Computed values

We ran r2SCAN+rVV10 on B₂CPt₂Sr (No. 139) and found that its mean density of states in a window of roughly ±0.2 eV centred on EF is 0.134 states/eV per atom.

When Ge₂La₆SSe₃ (No. 5) is calculated with GGA-PBEsol, the polycrystalline P-wave velocity is 4.448 km/s, the S-wave velocity of the polycrystalline material is 2.513 km/s and the Debye temperature from elastic constants is 275.1 K.

We ran HISS+SOC on GaLaYZn (No. 44) and found that its cell volume per atom is 25.0 A^3/atom.

We ran r2SCAN meta-GGA on Al₂NP (No. 31) (remark: without LO-TO splitting) and found that its highest optical phonon frequency at Γ is 641 cm-1.